We ran r2SCAN+rVV10 on the reaction GeH3CH3(g) → GeH2CH3* + H* (dissociative adsorption) at two bonded surface atoms (bare Si and bare Si) on otherwise H-covered Si(110) (1.25 nm² cell) (remark: not checked against measurements) and found that its pre-reaction adsorption energy, negative when bound is -0.57 eV and its E(product) − E(separated reactants) is -2.46 eV.

When the reaction SiH4(g) + H* → SiH3* + H2(g) (exchange with a surface group; the two bonds swap partners) at a surface Ge atom next to Ge on H-covered Si(001)-2×1 (2.36 nm² cell) is calculated with RPBE//r2SCAN+rVV10 (remark: not checked against measurements), the pre-reaction adsorption energy, negative when bound is 0.19 eV, the E(separated products) − E(separated reactants) is -0.10 eV, the reaction energy to the adsorbed product state, referenced to the separated reactants, before desorption is -0.11 eV and the desorption energy of the gaseous product is 0.01 eV.